Task: estimate the HISS result for IrHf₅ [C2/m, no. 12].
Answer: density of states within about 0.2 eV of the Fermi level 0.639 states/eV per atom

Task: estimate the DFT-r2SCAN result for ordered Y₂Si₀.₅Ge₀.₅Te [Cmmm, no. 65].
Answer: density 5.402 g/cm³ and mean distance to the nearest neighbour 2.998 Å

Task: estimate the r2SCAN+D3(BJ) result for InPTe [C2/m].
Answer: mean distance from the Te site to its 3 nearest neighbours 2.840 Å

Q: What does HSE06+D3 give for tetragonal CHN (at 4 GPa)?
A: The mean electron effective mass is 1.21 m_e.

Q: What does DFT-r2SCAN give for NbRuCu4 [F-43m]?
A: The density of states within about 0.2 eV of the Fermi level is 0.564 states/eV per atom, the shear modulus (Hill average) is 80.92 GPa, the Young's modulus (Hill average) is 215.4 GPa, the elastic constant C11 is 352.1 GPa, the elastic constant C12 is 142.5 GPa and the elastic constant C44 is 68.00 GPa.

Q: What does DFT-PBEsol give for GaAl₂In₃N₅Sb [Cm, no. 8] (at the lattice parameters of In₃Al₂GaN₅As) (remark: doubtful)?
A: The density of states within about 0.4 eV of the Fermi level is 0.191 states/eV per atom.

Q: What does AM05 give for Ni₃Pt₄Ir [I4/mmm, no. 139] (remark: doubtful: it includes the strain energy of another functional's geometry)?
A: The formation energy is 0.0 eV/atom.

Task: estimate the DFT-PBEsol result for Li₇Pt [Fm3̄m, no. 225] ((001) in-plane biaxial strain of +1%) (remark: doubtful: the k-mesh, or the interpolation on it, may be too coarse).
Answer: density of states within about 0.2 eV of the Fermi level 0.352 states/eV per atom

Task: estimate the mBJ result for chalcopyrite-type zinc silicon phosphide ((001) in-plane biaxial strain of -1.6%).
Answer: mean electron effective mass 0.36 m_e
As measured, unstrained ZnSiP2 (I-42d) has an electron mass of 0.11 m_e.

Q: What does DFT-r2SCAN give for CuV [Pm3̄m, no. 221] (at the lattice parameters of VRu)?
A: The mean distance to the nearest neighbour is 2.586 Å and the mean distance from the Cu site to its 8 nearest neighbours is 2.586 Å.

Task: estimate the MS0 result for CuCoO₄ [I4₁md, no. 109].
Answer: density of states within about 0.4 eV of the Fermi level 0.491 states/eV per atom and spin polarisation near the Fermi level -46.82 %

Task: estimate the DFT-PBEsol result for Ta₂O₅ (tantalum pentoxide) [C2/m, no. 12].
Answer: mean electron effective mass 0.72 m_e

Task: estimate the EAM (force field) result for CuNi₂ [P2/m, no. 10].
Answer: volume 11 Å³/atom

Q: What does DFT-PBEsol give for LiLuNiGe [F-43m]?
A: The calculated smallest direct gap is 1.066 eV.

Task: estimate the DFT-r2SCAN result for Au₂MgSiTe₄ [I4̄2m, no. 121].
Answer: volume 31 Å³/atom

Q: What does PET-OMat-S (machine-learned potential) give for Pd4In3Sb [Cmmm]?
A: The lowest optical phonon at the zone centre (negative if imaginary) is -80.15 cm⁻¹.

Task: estimate the DFT-PBEsol result for Nb₇Ge [I4/mmm, no. 139].
Answer: calculated band gap 0.0 eV

Q: What does DFT-PBEsol give for Zn₂Ba₂AsSbF₂ [P4mm, no. 99]?
A: The lowest optical phonon at the zone centre (negative if imaginary) is 48.89 cm⁻¹.

Q: What does revTPSS give for a nanosheet of AgP₂BiSe₆ (remark: doubtful)?
A: The ionization energy is 5.8 eV.

Q: What does DFT-r2SCAN give for AlIrO₄ [I4₁md, no. 109] (remark: doubtful: two programs disagree under PBEsol)?
A: The reflectance at 589 nm is 28.74 %, the extinction coefficient at 589 nm is 1.439 and the extinction coefficient at 193 nm is 0.992.

Q: What does r2SCAN+SOC give for Mo6IrRh [Pm-3]?
A: The formation energy is 0.0 eV/atom.

Q: What does DFT (LDA) give for Bi₃Ag₄Cd₄Sb [I4mm, no. 107]?
A: The volume is 22 Å³/atom.

Q: What does DFT-r2SCAN give for NiCu4 [P42/m]?
A: The density of states within about 0.4 eV of the Fermi level is 0.461 states/eV per atom.

Q: What does BEEF-vdW give for WV4 [I4/m]?
A: The density of states within about 0.2 eV of the Fermi level is 1.420 states/eV per atom.